r²SCAN run on TaMo3 (P4/mmm) finished: volume = 16.2 Å³ per atom
GGA-PBEsol run on MnCrAsP (P2₁), SL with (m, n) = (2, 2) finished: density = 6.938 g/cm³, mean distance to the nearest neighbour = 2.301 Å, lattice constant a = 5.360 Å, lattice constant b = 5.988 Å, lattice constant c = 6.348 Å, β of the conventional cell = 90.07 °
GGA-PBEsol run on PbSeS (P2/m), SL with (m, n) = (1, 1) finished: volume = 28.8 Å³ per atom
PBEsol+DMFT run on CrFePt2 (Pmm2) (remark: not the ground state) finished: largest lasting moment of a d shell in the paramagnet = 3.727 μB, largest instantaneous moment of a d shell = 3.923 μB